Computed values

We ran r2SCAN on Ca₃Be₄P₄F₂ (space group #139) and found that its density is 2.70 g/cm³, its energy above competing phases is 32 meV/atom and its cohesive energy is 4.44 eV/atom.
We ran HSE06 on Cd4Zn4SeS7 (space group P1) and found that its calculated least direct gap is 2.59 eV and its calculated band gap with spin-orbit coupling is 2.55 eV.
We ran G0W0@r2SCAN (with r2SCAN's spin-orbit coupling added) on Sr₄Cd₂As₂Se₃ (space group #194) and found that its calculated least direct gap by G0W0 with spin-orbit coupling is 1.83 eV and its calculated excess of the least direct gap over the band gap by G0W0 with spin-orbit coupling is 0.00 eV.
We ran r2SCAN on the Tb₃AlBr₃ (100) surface (space group #221) (remark: on the Tb2AlBr side of (100), nearest to Al) and found that its energy of H2's fragments side by side in r2SCAN is -0.95 eV.
We ran r2SCAN+rVV10 on the (112) surface of PbCdI4 (space group I41/a) and found that its surface energy is 0.21 J/m².
When the GdMgAlSiN₄ (110) surface (space group #82) is calculated with r2SCAN (remark: may be polar), the surface energy is 2.15 J/m².
When ordered Mg₀.₅Hg₀.₅Te (space group #160) (temperature: 300) is calculated with r2SCAN+rVV10, the lattice thermal conductivity along c at 300 K by the Boltzmann equation in r2SCAN is 1.04 W/(m K).
We ran r2SCAN+rVV10 on SmOI (space group #129) and found that its hole self-trapping energy is 0.22 eV and its depth of the self-trapped hole's level is 1.07 eV.
We ran r2SCAN on the (0001) surface of Dy2O3 (space group P-3m1) (remark: 4f levels left out) and found that its ionization energy is 6.60 eV.
When ScHfAsS2 (space group R-3m) is calculated with r2SCAN+D4, the magnetic moment is 0.00 μB per atom.
We ran HSE06 on Mg3Be4Te7 (space group P3m1) and found that its calculated least direct gap is 1.06 eV.
We ran HSE06 on SiC (space group #164) and found that its calculated band gap is 1.11 eV. Experiment gives SiC (4H, P63mc) a band gap of 3.3 eV (approximate).
When La₂CdAs₄ (space group #6) is calculated with r2SCAN, the bulk modulus is 67 GPa.
When the CuAs (202̄1) surface (space group #194) is calculated with r2SCAN, the surface energy is 0.59 J/m².
We ran r2SCAN on La₆Zn₂O₆Te₂Se₃ (space group #119) and found that its shear modulus is 37 GPa and its Young's modulus is 95 GPa.
When Gd₃LuTi₄O₁₄ (space group #166) is calculated with r2SCAN, the bulk modulus is 204 GPa.